Calculated properties

(110) SnInAu$_2$Ba surface (P4/nmm), slab thickness = 4.9 Å | HSE06 | calculated bandgap: 0.00 eV
DyLiCs$_2$Br$_6$ (P4/mmm) | HSE06 (remark: doubtful: the run may have ended in a false, metastable or unconverged electronic or spin state) | calculated bandgap: 0.00 eV
(100) TlKS surface (P2$_1$/m), slab thickness = 16.7 Å | HSE06 | calculated bandgap: 2.14 eV
(010) SnPbSTe surface (P2$_1$/m), slab thickness = 4.3 Å | HSE12 | calculated bandgap: 2.01 eV
Cu2TiTe3 (P21/m), sheet, 2 layers | r2SCAN+SOC | calculated bandgap: 0.00 eV
InCd$_2$CuS$_4$ (I-42m) | HSE06 | calculated bandgap: 1.52 eV
BeAg2SnSe4 (I-4), (100) surface, 8.8 Å film | HSE06 | calculated bandgap: 1.76 eV
(110) GaCuOS surface (P2$_1$/c), slab thickness = 8.9 Å | HSEsol | calculated bandgap: 2.32 eV
(110) Al$_7$Ti$_3$ surface (C2/m), slab thickness = 15.0 Å | SCAN+rVV10 | calculated bandgap: 0.00 eV
Ag$_2$RhMg$_6$ (P-3m1) | WC | calculated bandgap: 0.00 eV
(100) Ru$_2$V$_5$ surface (C2/m), slab thickness = 9.3 Å | HSE06 | calculated bandgap: 0.00 eV
CsRbSb2S4 (C2), (100) surface, 15.8 Å film | optPBE-vdW | calculated bandgap: 1.86 eV
(100) AlZn$_3$Ca surface (I4mm), slab thickness = 4.2 Å | HSEsol | calculated bandgap: 0.00 eV
ZrNi2Cu (I4/mmm), (100) surface, 5.7 Å film | HSE06 | calculated bandgap: 0.00 eV
Cu$_2$O (Cmcm) | LDA | calculated bandgap: 0.51 eV; vs experimental value: Cu2O (Pn-3m): band gap = 2.17 eV (0 K)
(0001) Ni$_3$Co$_4$ surface (P6$_3$/m), slab thickness = 9.9 Å | HSEsol | calculated bandgap: 0.00 eV